First-principles data

Q: What does LDA on r2SCAN+rVV10 geometries give for an unsupported 6-cation-layer (100) slab cleaved from ferroelectric o-HfO2 (Pca21) (polar axis c, 1×2 cell, bare, 1 Nb for Hf and 1 N for O per 51 Å² cell, dopants in the second cation layer) (remark: not checked against measurements; the doped film is only metastable)?
A: The Nb dopant solution energy vs. monoclinic NbON taken in and monoclinic HfO2 expelled is 0.471 eV per Nb and the dopant-induced shift in the vacuum-level step ΔE_vac (dopant side minus far side) is -0.15 eV.